compound  space group  functional  mean atomic volume [Å3/atom]
LaPdZn2Al  Imm2  DFT-r2SCAN  19.7